Computed values

Within rev-vdW-DF2, the band of the antisymmetric Hf-O stretch of O bonded to two Hf and Mo (mixed with the Hf-O stretch of O bonded to two Hf and Mo; antisymmetric Mo-O stretch of O bonded to two Hf and Mo; the lower in wavenumber of 2 such; one mode per cell) at the reacting site after the step O-H* + O-MoO2Cl* → (O)2MoO2* + HCl (earlier: MoO2Cl2 binds at O-H and loses Cl as HCl) on hydroxylated monoclinic HfO2(001), with 7.6 bridging OH per nm² (1.1 nm² cell) (remark: not checked against measurements; the product may have lower forms; less sure, as it couples to atoms that were held) is found to have an infrared intensity per cell for polarization perpendicular to the surface of 5.2 km/mol.

Within PBEsol, the band of the antisymmetric Si-O stretch of O bonded to two Si (the higher in wavenumber of 2 such; one mode per cell) at the reacting site after the step O-H* + O-Si(nPr)Cl2* → (O)2Si(nPr)Cl* + HCl (earlier: Si(nPr)Cl3 binds at O-H and loses Cl as HCl) on a-SiO2 (4.1 OH/nm²) (1.5 nm² cell) (remark: not checked against measurements; one small patch, and a learned potential made the glass; the product may have lower forms) is found to have an infrared intensity per cell for polarization perpendicular to the surface of 180 km/mol.

Within r2SCAN+rVV10, the band of the Mo-O stretch of O bonded to Al and Mo (one mode per cell) at the reacting site after the step O-MoF5* + H2O → O-MoF4(OH)* + HF (earlier: MoF6 binds at O-H and loses F as HF) on hydroxylated α-Al2O3(0001), with 15.3 bridging OH per nm² (1.4 nm² cell) (remark: not checked against measurements; the product may have lower forms) is found to have an infrared intensity per cell for polarization perpendicular to the surface of 150 km/mol.

Within PBEsol, the band of the wag of NH2 bonded to Hf and Si (one mode per cell) at the reacting site after the step N-Hf(NH2)(NEtMe)2* + NH3 → N-Hf(NH2)2(NEtMe)* + HNEtMe (earlier: Hf(NEtMe)4 binds at N-H and loses NEtMe as HNEtMe, then NH3 replaces the grafted group's NEtMe with NH2, releasing HNEtMe) on β-Si3N4(0001) with 6.0 NH2 and 6.0 NH per nm² (1.5 nm² cell) (remark: not checked against measurements; the product may have lower forms; rough, from few k-points) is found to have an infrared band strength per cell, summed over the two in-plane axes of 240 km/mol.

Within r2SCAN+rVV10, the band of the antisymmetric deformation of CH3 bonded to N (the lower in wavenumber of 2 such; one mode per cell) at the reacting site after the step NMe2* → MeN=CH2* + H* (earlier: NMe2 is adsorbed alone) on bare Ru(0001) (1.0 nm² cell) (remark: not checked against measurements; the product may have lower forms) is found to have an infrared intensity per cell for polarization perpendicular to the surface of 0.0 km/mol.

The band of the Ga-O stretch of OH bonded to Ga (the lower in wavenumber of 2 such; one mode per cell) at the reacting site before the step O-H* + SiMe3(NMe2) → O-SiMe3* + HNMe2 on amorphous InGaZnO4 with 6.9 OH per nm² (1.2 nm² cell) was studied in PBEsol (remark: not checked against measurements; one small patch, and a learned potential made the glass), where its infrared intensity per cell for polarization perpendicular to the surface equals 29 km/mol.

The band of the symmetric stretch of H bonded to B and Si (mixed with the antisymmetric stretch of H bonded to B and Si; one mode per cell) at the reacting site after the step B2H6(g) → BH3* + BH3(g) (at the two atoms of one dimer (bare Si and bare Si)) on Si(001)-2×1 with adsorbed H on all spectator sites (2.4 nm² cell) was studied in r2SCAN+rVV10 (remark: not checked against measurements; the product may have lower forms), where its infrared intensity per cell for polarization perpendicular to the surface equals 5.2 km/mol.

The band of the bend of SH bonded to three Mo (the lower in wavenumber of 2 such; one mode per cell) at the reacting site after the step H2S → SH* + H* (H2S dissociates at a bond to H) on θ_O = 0.5 ML on Mo(110), threefold hollow sites, (2×1) (1.1 nm² cell) was studied in rev-vdW-DF2 (remark: not checked against measurements; the product may have lower forms), where its infrared intensity per cell for polarization perpendicular to the surface equals 0.0 km/mol.